First-principles data

Zr-Ag-Ga compound ZrAgGa (space group F-43m) by PBEsol -> atomic volume 19.9 A^3/atom
Cd2HgZn3Te6 (space group P3m1) by r2SCAN -> atomic volume 31.9 A^3/atom